First-principles data

With r2SCAN meta-GGA, we obtain for Ge11C in P3m1 (+1.6% biaxial strain in the (0001) plane) a D(E) averaged from about 0.4 eV below to about 0.4 eV above EF of 0.074 states/eV per atom, a strain energy of 5.753 meV atom⁻¹ and an average in-plane stress (tensile positive) of 2.740 GPa. Calculations on cubic cesium antimonide in Fm3̄m, No. 225 (-2% [110] uniaxial strain) with r2SCAN meta-GGA (remark: doubtful) yield a hole conductivity effective mass (directional harmonic mean) of 0.749 mₑ. With DFT (PBE), we obtain for orthorhombic Ni₃AgCu₂Bi₂ in Pmm2, No. 25 (-2.4% [010] uniaxial strain) a D(E) averaged from about 0.2 eV below to about 0.2 eV above EF of 0.640 states/eV per atom, a strain energy of 1.423 meV atom⁻¹ and a uniaxial stress σ (positive in tension) of -0.996 GPa. With DFT-LDA, we obtain for trigonal MgCdZn₂Se₄ in P3m1, No. 156 an enthalpy of formation of -0.7 eV/atom.